Calculated properties

crystal & space group & functional & energy of formation [eV per atom] \\
\hline
tetragonal BiIn & I4/m & r2SCAN+rVV10 & 0.03 \\
tetragonal Zn4Au3RhLa2 & P-4m2 & DFT-r2SCAN & -0.60 \\